Formula, Space group, System, Functional, Remark, "Equilibrium activation energy Q for diffusion via Nb vacancies in the Nb-rich limit, measured from its lowest-energy site [eV]", "Equilibrium Ea for C-vacancy-assisted diffusion from the ground-state site, Nb-rich [eV]", "Equilibrium Ea for Nb-vacancy-assisted diffusion from the ground-state site, C-rich [eV]", "Equilibrium activation energy Q for diffusion via C vacancies in the C-rich limit, measured from its lowest-energy site [eV]"
NbC, Fm-3m, "dissolved Rh, rich limits set by the pure elements or spontaneous vacancies, ignoring other compounds", optB86b-vdW on r2SCAN geometries, the same calculation in r2SCAN missed its lab check; this route is in doubt, 7.73, 3.55, 7.61, 3.93